First-principles data

La5PtGa2 in Pbam was studied in r2SCAN, where its ρ × λ (worst axis) equals 35.3 ×10⁻¹⁶ Ω m².
triclinic Ag2 Br6 Ca1 Li1 in P-1 was studied in r2SCAN+rVV10 shifted to the HSE06 gap, where its index of refraction at 30° to the a-axis for a wavelength of 589 nm equals 2.02, its n at 589 nm along the indicatrix axis 42° from the crystallographic c axis equals 2.06 and its index of refraction at 61° to the a-axis for a wavelength of 589 nm equals 1.94.